DFT results

When Hf2N5Ti2V in #166 is calculated with PET-OMAD-S (machine-learned potential), the Hill-averaged shear modulus GH is 149.9 GPa, the VRH Young's modulus is 378.0 GPa, the elastic modulus C11 is 450.1 GPa, the elastic modulus C12 is 149.9 GPa, the elastic modulus C13 is 190.8 GPa and the elastic modulus C33 is 406.8 GPa.